Simulation summary

Task: estimate the rev-vdW-DF2 result for SiH₃SiH₂ coadsorbed with acac on Ru(0001) (acac preadsorbed at 2.5 nm⁻²) (1.59 nm² cell, acac: acetylacetonate) (remark: an adsorbate has partly split).
Answer: shortest bond from adsorbate Si to surface Ru 2.33 Å, shortest bond from adsorbate H to surface Ru 1.68 Å, longest Si-H bond length within the adsorbate 1.85 Å and Si-Si bond length within the adsorbate 2.83 Å